Simulation summary

AgInTe2(001) on hexagonal CdS(10-10)
functional: r2SCAN+rVV10
separation work: 0.50 J m⁻²
d_min (film–substrate): 2.44 Å
interfacial dipole energy: -0.36 eV

Pm-3m SrHg(110) on Cmcm Ca3VN3(001)
functional: r2SCAN+rVV10
remark: this method failed a lab check: work of separation
separation work: 1.16 J m⁻²

Sn(100) on Pt2Si(101) (ThH2 structure)
functional: r2SCAN+rVV10
remark: this method failed its lab check
ideal work of separation (W_sep): 1.93 J m⁻²
W_adh (upper limit 2 × metal surface energy): 1.19 J m⁻²
angle of contact: 0 °

K2PtCl4(201) on monoclinic HfO2(10-1)
functional: r2SCAN+rVV10
separation work: 0.58 J m⁻²
d_min (film–substrate): 2.57 Å
interfacial dipole energy: -0.65 eV

NiGe(001) on SrMnO3(100)
functional: r2SCAN+rVV10
remark: this method failed a lab check: work of separation
separation work: 2.29 J m⁻²

AuZn(110) on Dy2O3(110)
functional: r2SCAN+rVV10
remark: this method failed a lab check: work of separation
separation work: 1.30 J m⁻²

LaPt2(111) on Ta2C(0001)
functional: r2SCAN+rVV10
separation work: 3.73 J m⁻²
d_min (film–substrate): 2.76 Å
Φ(LaPt2) − Φ(Ta2C): -1.07 eV

F-43m GaP(110) on Fm-3m ThO2(110)
functional: r2SCAN+rVV10
separation work: 1.46 J m⁻²
d_min (film–substrate): 1.94 Å
interfacial dipole energy: 2.94 eV

I4/mmm In(101) on Pnma PtSi(011)
functional: r2SCAN+rVV10
separation work: 1.57 J m⁻²
d_min (film–substrate): 2.64 Å
Φ(In) − Φ(PtSi): -1.05 eV

Au(001)/B-terminated ZrB2(0001) (aluminium diboride structure) stack
functional: r2SCAN+rVV10
ideal work of separation (W_sep): 3.11 J m⁻²
W_adh (upper limit 2 × metal surface energy): 2.79 J m⁻²
angle of contact: 0 °
interfacial spacing d: 2.08 Å

LiZn(111) on BaMg2As2(0001)
functional: r2SCAN+rVV10
remark: this method failed a lab check: work of separation
separation work: 1.26 J m⁻²

BaSrTi2O6(110) [perovskite (100)] on PrOBr(001)
functional: r2SCAN+rVV10
separation work: 0.53 J m⁻²
d_min (film–substrate): 2.82 Å
interfacial dipole energy: 0.90 eV

Ga(010)/ZrO2(111) (baddeleyite structure) stack
functional: r2SCAN+rVV10
remark: this method failed a lab check: a work of adhesion's change between two substrates
ideal work of separation (W_sep): 0.71 J m⁻²
W_adh (upper limit 2 × metal surface energy): 0.71 J m⁻²
angle of contact: 118 °

Pnma Co2Si(001) on Pm-3m PrHg(111)
functional: r2SCAN+rVV10
separation work: 2.64 J m⁻²
d_min (film–substrate): 2.54 Å
Φ(Co2Si) − Φ(PrHg): 1.08 eV

KPrTe2(10-14) on Ga2AsP(100) [zincblende (110)]
functional: r2SCAN+rVV10
separation work: 0.41 J m⁻²
d_min (film–substrate): 2.51 Å
interfacial dipole energy: -0.74 eV

Zr2InN(0001) on Ag2GeS3(010)
functional: r2SCAN+rVV10
remark: this method failed a lab check: work of separation
separation work: 3.46 J m⁻²

P21/c Ag2SiS3(001) on P42/mnm MgF2(100)
functional: r2SCAN+rVV10
separation work: 0.27 J m⁻²
d_min (film–substrate): 2.42 Å
interfacial dipole energy: -0.17 eV

PdS2(001) on TlBr(100)
functional: r2SCAN+rVV10
separation work: 0.34 J m⁻²
d_min (film–substrate): 3.23 Å
interfacial dipole energy: 0.17 eV

R-3m Sb2Te3(0001) on Ibam SiS2(100)
functional: r2SCAN+rVV10
separation work: 0.14 J m⁻²
d_min (film–substrate): 3.76 Å
interfacial dipole energy: 0.06 eV

Ni3Sn4(001) on BAs(110)
functional: r2SCAN+rVV10
remark: this method failed a lab check: work of separation
separation work: 1.36 J m⁻²

Mg(0001)/CoSi(110) (FeSi structure) stack
functional: r2SCAN+rVV10
ideal work of separation (W_sep): 2.02 J m⁻²
W_adh (upper limit 2 × metal surface energy): 1.33 J m⁻²
angle of contact: 0 °
interfacial spacing d: 1.69 Å

ZrTe2(0001) on AlInN2(110) [wurtzite (10-10)]
functional: r2SCAN+rVV10
remark: this method failed a lab check: work of separation
separation work: 0.55 J m⁻²

TaAs2(10-1) on HfSiO4(101)
functional: r2SCAN+rVV10
remark: this method failed a lab check: work of separation
separation work: 0.68 J m⁻²

Cr(110) on NaTaO3(120) (orthorhombic perovskite structure)
functional: r2SCAN+rVV10
remark: this method failed a lab check: a work of adhesion's change between two substrates
ideal work of separation (W_sep): 1.71 J m⁻²
W_adh (upper limit 2 × metal surface energy): 1.71 J m⁻²
angle of contact: 117 °